First-principles data

Compound  Space group  Case  Functional  Remark  Result
wurtzite-derived Mg2SbN3  -  (110)-oriented surface, 15.4 Å slab  HISS+SOC  doubtful: it includes the strain energy of another functional's geometry  surface energy σ 1.92 J/m^2
Au6In2Sn  C2/m  -  HISS  -  density of states within about 0.2 eV of the Fermi energy 0.254 states/eV per atom
ordered Ta2Ge0.5Si0.5  No. 124  -  PET-OMat-S (machine-learned potential)  -  elastic stiffness c44 117.4 GPa; Poisson's ratio (Voigt–Reuss–Hill average) 0.278; longitudinal sound velocity vl (polycrystalline) 5.016 km s⁻¹; vt (polycrystal) 2.782 km s⁻¹; Debye temperature from elastic wave velocities 361.7 K
NbV3O10 (niobium vanadium oxide)  No. 6  -  HISS  -  calculated largest energy gap near the Fermi level 3.976 eV; calculated E_LUMO − E_HOMO 3.976 eV; modulus of rigidity (Hill average) 43.10 GPa; VRH Young's modulus 110.5 GPa; Poisson's ratio (Voigt–Reuss–Hill average) 0.282
RbF2  I4/mmm  -  r2SCAN+SOC  -  atomic volume 18.6 Å3/atom
CaYCuTe3  P21/m  (010) surface, 6.3 Å film  HSE  -  calculated direct gap Eg,dir 0.983 eV
Ba3 Mg1 Nb1 O9 Ta1  No. 156  -  MN15-L  -  calculated largest energy gap near the Fermi level 3.710 eV; calculated E_LUMO − E_HOMO 3.710 eV
intermetallic FeRu3Ga2  No. 38  -  GGA-PBEsol  doubtful: it relaxed to a cell whose proportions differ from the given one's by over 8%  atomic volume 13.1 Å3/atom
intermetallic NbNiAl2  No. 119  (100)-oriented surface, 7.5 Å slab  MS1  -  E_vac − EF 3.98 eV
La2Pt4Ga3Si (lanthanum platinum gallium silicide)  No. 21  -  GGA-PBEsol  -  density of states within about 0.4 eV of the Fermi energy 0.528 states/eV per atom
Ti3VO8  Immm  (010) surface, 9.7 Å film  PET-OMat-S (machine-learned potential)  -  surface energy σ 0.68 J/m^2
CaIrSn  P31m  neutral Sn vacancy, 27-atom cell  AM05  -  density of states within about 0.4 eV of the Fermi energy 0.475 states/eV per atom
Ag2 Mg1 Se4 Te1  No. 74  (110)-oriented surface, 13.9 Å slab  BLYP  -  E_vac − EF 4.46 eV
intermetallic BaPd2Au  No. 166  -  GGA-PBEsol  -  density of states within about 0.2 eV of the Fermi energy 0.384 states/eV per atom; ⟨vF⟩ 7.431 10⁵ m/s
K3HfTa2O9 (potassium hafnium tantalum oxide)  No. 164  W_Ta, site fraction 1/6  r2SCAN+D3(BJ)-ATM+SOC  doubtful: it includes the strain energy of another functional's geometry  energy of substitution 0.51 eV
intermetallic Pt2Cu  No. 12  Zn_Cu (next to 2 Cu and 10 Pt), Zn doping level: 25%  r²SCAN  -  unit-cell edge length a 9.391 Å; unit cell dimension b 5.472 Å; length of lattice vector c 6.700 Å; average bond length at the dopant site (12 nearest neighbors) 2.736 Å; volume change per atom 0.941 %